First-principles data

crystal & symmetry & functional & remark & net magnetization [Bohr magnetons per atom] \\
\hline
Sc₂NS & P6₃/mmc, no. 194 & DFT (r2SCAN) & - & 0.00 \\
NaV4O9 & Pc & r²SCAN+U & the magnetic order is undecided & 0.07 \\
Ga₂YGdO₆ & Pmc2₁, no. 26 & DFT (r2SCAN) & - & 0.00 \\
Kurrol's salt (NaPO₃) & P2₁/c, no. 14 & r²SCAN+rVV10 & - & 0.00 \\
ThNiAl & P-62m & DFT (r2SCAN) & - & 0.00 \\
Al₃Ir₄Li & Im-3m, no. 229 & DFT (r2SCAN) & - & 0.00 \\
Pr2PbO & P4/nmm & vdW-DF-cx & 4f moments left out & 0.00 \\
Al2Te2Se & Imm2 & DFT (r2SCAN) & - & 0.00 \\